DFT results

According to HSEsol, BaSrPtI (P2_1/m) has a theoretical band gap of 0.00 eV.
At the DFT (r2SCAN) level, molybdenum monocarbide (Cmcm) (12 GPa) shows a volume of 10.5 Å³/atom.
According to DFT-PBEsol, SnHg3S4 (P-43m) (remark: doubtful) has a static dielectric constant of 19.3.
At the DFT (r2SCAN) level, GaAl3N3As (P3m1) shows a volume of 13.2 Å³/atom.
At the hybrid DFT (HSE06) level, weberite-type La3TaO7 (Cmcm) shows a theoretical band gap of 5.03 eV. In experiments on it, the band gap is 4.6 eV (orthorhombic weberite).
According to MACE-MPA-0 (machine-learned potential), molybdenum diarsenide (P-6m2) (remark: doubtful: it relaxed to a cell whose proportions differ from the given one's by over 8%) has a formation energy of -0.20 eV/atom.
According to hybrid DFT (HSE06), V6Mo (R-3) has a theoretical band gap of 0.00 eV.
At the PBEsol+DMFT level, Rb2NiBr5 (I4mm) (in the Cs2NiBr5 lattice) shows a largest lasting moment of a d shell in the paramagnet of 1.041 μB and a largest instantaneous moment of a d shell of 1.399 μB.
At the DFT (r2SCAN) level, LiIrBi2O6 (R3) (-1.2% biaxial strain in the (11-20) plane) shows a lattice constant c of 13.78 Å, a density of 9.519 g/cm³, a mean distance to the nearest neighbour of 2.049 Å, a shortest distance from O to its first shell of neighbours of 1.971 Å, a longest distance from O to its first shell of neighbours of 2.039 Å and a strain normal to the (11-20) plane of 0.919 %.
At the SCAN0 level, SnPtS4 (P-3m1) (+3% uniaxial strain parallel to [1-100]) shows a theoretical smallest direct gap of 2.926 eV.
At the DFT-PBEsol level, CdIr2Sn2 (P-3m1) (biaxially strained by +3% in the (0001) plane) shows a lowest optical phonon at the zone centre (negative if imaginary) of 71.69 cm⁻¹.
At the DFT (r2SCAN) level, ordered Mg0.6Zn0.4Te (I-4m2) (uniaxial ε_[001] = +2.25%, ε⊥ = 0) shows a theoretical smallest direct gap of 2.151 eV.